DFT (r2SCAN) run on HfZnAl2 [P4/mmm], (212) surface plane finished: surface energy = 1.8 J/m2
full matrix elements in PBEsol, on HSE06's bands run on Al5As3Se3 [Pmm2] finished: electron mobility from full matrix elements = 190 cm²/(V s), hole mobility from full matrix elements = 8 cm²/(V s)
DFT (r2SCAN) run on CaY2Te4 [P2/m] finished: lattice thermal conductivity along a at 300 K by the Boltzmann equation in r2SCAN = 3.44 W/(m K), lattice thermal conductivity along b at 300 K by the Boltzmann equation in r2SCAN = 4.20 W/(m K), lattice thermal conductivity along c at 300 K by the Boltzmann equation in r2SCAN = 2.44 W/(m K), free path beyond which half of the heat is carried at 300 K by the Boltzmann equation in r2SCAN = 25.0 nm, mean lattice thermal conductivity with one isotope of each element at 300 K by the Boltzmann equation in r2SCAN = 3.30 W/(m K), share of the heat-carrying phonons' scattering that is by four-phonon collisions at 300 K by the Boltzmann equation in r2SCAN = 7.3 %
r2SCAN+rVV10 run on Li5F2 [R-3m] finished: magnetic moment = 0.0 μB/atom